| Crystal | Symmetry | System | Theory | Remark | Result |
|---|---|---|---|---|---|
| amorphous In-Zn oxide (In:Zn = 1:2) | - | In atom (with a share of the trapped electrons; neighbours O at 2.07, 2.08 and 2.32 Å; nearest metal In at 2.79 Å; 3.04 Å from the defect) at interstitial H (charge -1; as a hydroxyl; nearest metals Zn at 2.3 Å, Zn at 2.4 Å, In at 2.8 Å, Zn at 3.0 Å and In at 3.0 Å) | DFT (r2SCAN) | a learned potential made the glass; it may ionize in a larger cell; metals trap two of the electrons, and in HSE06 such forms are almost never as stable as charge +1 | gain of s electrons in the atom's sphere (relative to the same atom without the defect) 0.20 |
| reaction SiO* → O* + Si* on Si-terminated Mo3Si(110) precovered with 11.8 O per nm² | - | slab cell with a surface area of 1.35 nm² | harmonic transition-state theory on RPBE//rev-vdW-DF2 | the layer has a lower arrangement that the search missed; the barrier may be too high, as the path starts above the reactants' lowest state; the saddle has no imaginary mode on a rigid slab; the surface itself rearranges; the layer rearranges into a higher form than its reference, and a lower one may exist; any barrier to entering the layer is left out | log10 of the reaction probability per collision from the gas (300 °C, if the layer doesn't block it) -2.7 |
| single Sn_Si substitution 4.5 Å below the Si-terminated (10-11) surface of hexagonal MoSi2 | - | - | RPBE on rescaled rev-vdW-DF2 geometries | the same calculation in rev-vdW-DF2 missed its lab check on pure metals | substitution energy (Sn taken from solid α-Sn, Si returned to solid Si) 2.16 eV |
| monoclinic zirconia | P2_1/c, no. 14 | interstitial nitrogen atom (N_i), total spin moment of 1 μB in the +4 charge state and 0 μB in the +3 charge state, with a metastable structure in the +4 charge state | hybrid DFT (HSE06) | one charge is never the lowest (negative U); such values missed their lab check | effective phonon energy (charge +4, along the +4/+3 configuration coordinate) 32 meV; relaxation energy (charge +3, from the geometry of charge +4) 1.28 eV; Huang Rhys factor (charge +3, from the geometry of charge +4) 31; effective phonon energy (charge +3, along the +4/+3 configuration coordinate) 37 meV; emission width at 0 K (electron capture at charge +4) 0.59 eV |
| amorphous InGaZnO_x (In/Ga/Zn molar ratio 1/1/2) | - | Ga atom (bonded to 4 O; 3.00 Å from the defect) at an O vacancy (charge 0; the missing O was bonded to 2 In, 1 Ga and 1 Zn; nearest metals Ga at 1.6 Å, In at 1.9 Å, Zn at 2.3 Å, In at 2.7 Å and Ga at 3.0 Å) | DFT (r2SCAN) | not checked against measurements; a learned potential made the glass; includes a lasting rearrangement of the glass; with the core hole its sign may differ | initial-state Ga 1s binding-energy shift (relative to its element's mean in the defect-free film) -0.16 eV; initial-state Ga 1s binding-energy shift (relative to the same atom without the defect) -0.06 eV |
| diamond (carbon) | - | pair made of magnesium on a lattice site and beryllium on a lattice site (MgC–BeC), charge +1, spin 1/2, about Cs symmetry, nucleus: C with 3 C at 1.47 to 1.51 Å and 1 Mg at 2.06 Å, 2.84 Å from the atom with the most spin | r²SCAN on HSE06 geometries | in a test radical the isotropic part was over 25% off the all-electron value | isotropic ¹³C hyperfine coupling a 5.95 MHz; axial ¹³C hyperfine coupling b (A∥ = a + 2b) -3.33 MHz |
| adsorbed CH3CO2H on the bare (110) facet of InAs | - | non-dissociative adsorption, θ = 0.64 nm⁻² | r²SCAN+rVV10 | - | shortest bond from adsorbate O to surface In 2.28 Å; largest change in C-O bond length on adsorption -0.041 Å; largest change in O-H bond length on adsorption 0.024 Å; largest change in C-C bond length on adsorption -0.010 Å |
| Si-doped GaP (F-43m, 7.7×10²⁰ cm⁻³, 3.12% of P sites substituted) | - | neutral dopants in a periodic supercell, undoped r2SCAN lattice parameters, without SOC | DFT (r2SCAN) | not checked against measurements | dopant scattering potential for holes (rms matrix element times cell volume, between states 0.58 Å⁻¹ apart and 0.27 eV from the band edge) 94 eV Å³ |
| Si(100)-(2×1), with one H on each dimer atom, then modified (added HF: 5.1 per nm²) | - | recoil ejection of H from the surface, kick along the outward normal to the H atom, which has 1 H-Si bond to the surface and is outermost, 1.18 nm² cell at 0 K, one trajectory after a recoil of 4.345 eV | r²SCAN molecular dynamics | - | gain in potential energy (at 1.93 fs) 0.89 eV; gain in potential energy (at 4.25 fs) 2.27 eV; gain in potential energy (at 7.39 fs) 3.19 eV; gain in potential energy (at 12.28 fs) 3.62 eV; gain in potential energy (at 18.38 fs) 3.81 eV |
| perovskite CaTiO3 with 2 Na substituting for Ca and 1 O vacancy per 8 formula units | - | minimum-energy configuration among those sampled, fully optimized, P1 symmetry, a ≤ b ≤ c in pseudocubic notation | DFT (LDA) | the same calculation in PBEsol on the r2SCAN+rVV10 structure missed its lab check | optical permittivity along a 6.00; optical permittivity along b 5.94; optical permittivity along c 5.77 |
| amorphous GaZnO_x (Ga/Zn = 2/1) | - | Ga atom (bonded to 4 O; 3.73 Å from the defect) at an O vacancy (charge 0; the missing O was bonded to 2 Ga and 1 Zn; nearest metals Ga at 1.4 Å, Ga at 1.6 Å, Zn at 2.4 Å, Ga at 3.1 Å and Ga at 3.3 Å) | DFT (r2SCAN) | not checked against measurements; a learned potential made the glass; with the core hole its sign may differ | initial-state Ga 1s binding-energy shift (relative to its element's mean in the defect-free film) -0.04 eV; initial-state Ga 1s binding-energy shift (relative to the same atom without the defect) -0.26 eV |
| Si2Cl6(a) → SiCl2SiCl3(a) + Cl(a) on CoSi2(110)-Co/Si | - | - | RPBE//rev-vdW-DF2 | not checked against measurements | reaction energy (each species adsorbed separately) -0.83 eV |
| freestanding HfO2 membrane with (001) faces and 6 cation layers, derived from the monoclinic P21/c polymorph | - | 2×1 in-plane supercell, bare slab, 1 Ta replacing Hf plus 1 N replacing O in a 53 Å² cell, dopants in the topmost cation layer | LDA on r²SCAN+rVV10 geometries | the same calculation in r2SCAN+rVV10 missed its lab check | segregation energy from the film's middle (negative if favorable) -0.643 eV per Ta |
| cobalt | P6_3/mmc, no. 194 | decohesion at a (0001) layer of interstitial helium atoms, 4.78 He atoms/nm² (1 per 4 primitive surface cells), charge-neutral supercell, cleaved between atomic layers 1.98 Å apart | DFT-PBEsol | - | largest atomic magnetic moment (at a rigid opening of 2.2 Å) 1.84 μB; largest atomic magnetic moment (rigidly separated, far apart) 1.82 μB |
| hafnium carbide | Fm-3m, no. 225 | sodium at the hafnium position (NaHf) | DFT (r2SCAN) | not checked against measurements | solution energy (against bulk Na and bulk Hf) 7.35 eV |
| 4H-silicon carbide | - | pair made of magnesium at the silicon position and boron at the silicon position (MgSi–BSi), 4H polytype, charge -1, C1 symmetry, local vibrational mode: the highest of 3, mostly of atoms other than the defect's B, in a phonon gap | DFT (r2SCAN) | its lab check passed, but had no case like this; the ground state's spin is unsure | isotope shift of the harmonic wavenumber (¹⁰B in place of ¹¹B at the defect's B) 3.0 cm-1; isotope shift of the harmonic wavenumber (¹³C in place of ¹²C at a C 1.76 Å from the defect's B) -9.0 cm-1 |
| HZO | Pc, no. 7 | pair made of yttrium at the hafnium position and tungsten at the hafnium position (YHf–WHf), polar orthorhombic phase, Hf and Zr in alternate (001) planes, charge 0, spin 1/2, about C1 symmetry, nucleus: Zr with 7 O at 2.03 to 2.27 Å, 3.49 Å from the atom with the most spin | r²SCAN on HSE06 geometries | hardly checked against measurements for such a metal; the isotropic part lacks core polarization; in a test radical the isotropic part was over 25% off the all-electron value | axial ⁹¹Zr hyperfine coupling b (A∥ = a + 2b) 0.33 MHz |
| an intermediate of the gas-phase addition Ta((CH3)3CN)(N(CH3)2)3 + SiH2Cl2 → Ta(SiH2ClNC(CH3)3)(N(CH3)2)3Cl | - | singlet, with both the old and the new bonds | PW6B95-D3(BJ)//ωB97X-D3(BJ) | not checked against measurements | enthalpy at 298 K relative to the separated reactants -16.9 kJ/mol |
| the aqueous cleavage of the Zr-O bond of Zr(OH)3-OZr(OH)3 (a cluster model of ZrO2) by water | - | 2 further explicit waters, in pure water, hydrolysis | ωB97M-V/SMD//B3LYP-D4 | this method missed its lab check; in ωB97M-V/SMD it lies below a neighboring minimum, so is no barrier from that side; includes the metal's uptake of water; the metal may hold too few waters; forms with a further bridge, which can be much lower, were left out | Gibbs energy of the transition state relative to the separated reactants (Zr-O breaks, 25 °C) -13.4 kJ/mol |
| rutile germanium dioxide | - | cobalt at the germanium position (CoGe), charge 0, spin 1/2, about D2h symmetry | PBEsol on HSE06 geometries | - | net spin on all the Co atoms 0.69 electrons; net spin on all the Ge atoms -0.01 electrons; net spin on all the O atoms 0.32 electrons |
| wurtzite gallium nitride | P6_3mc, no. 186 | pair made of sulfur at the nitrogen position and calcium at the gallium position (SN–CaGa), charge +1, spin 1/2, about Cs symmetry, nucleus: N with 4 Ga at 1.92 to 1.96 Å, 2.86 Å from the atom with the most spin, mean of 2 alike | DD-PBE0 on HSE06 geometries | - | isotropic ¹⁴N hyperfine coupling a 3.62 MHz; axial ¹⁴N hyperfine coupling b (A∥ = a + 2b) 3.59 MHz; quadrupole coupling eQVzz/h of ¹⁴N 0.23 MHz; net spin on the atom (in its Voronoi cell) 0.064 electrons |
| fluorinated α-Al2O3(0001), with 15.3 F per nm² | - | ligand transfer F* + AlCl(CH3)2 → CH3* + AlFCl(CH3), which hands CH3 to a top Al atom (originally bonded to 3 O and 3 F; already with 2 CH3 in place of as many F), 1.37 nm² cell | r²SCAN+rVV10 | other bonds change too | zero-point correction to the activation barrier (from the adsorbed state) -0.01 eV; zero-point correction to the transition-state energy (relative to the separated reactants) 0.00 eV |
| diffusion of the pair of substitutional S and a vacancy on Si sites in bulk fluorite NiSi2 | - | - | DFT (r2SCAN) | not checked against measurements | migration barrier 1.56 eV |
| dissociative ionization of gaseous Co(CF3)(CO)3 to Co(CF3)(CO)2⁺ + CO + 2e⁻ by electron impact | - | - | B2GP-PLYP-D3(BJ)//ωB97X-D3(BJ) | not checked against measurements; a ground state's spin is unsure | thermochemical threshold energy at 0 K 10.14 eV |